Computed values

With r2SCAN+rVV10, we obtain for a surface Ru atom (bonded to 6 Al and 4 Ru; level with the surface's top heavy atom; one of 8 alike) of clean RuAl(110) a min. Ru-Al bond distance of 2.57 Å, a maximum Ru–Al bond length of 2.58 Å, a minimum Ru–Ru bond length of 2.97 Å and a longest Ru–Ru bond of 2.98 Å.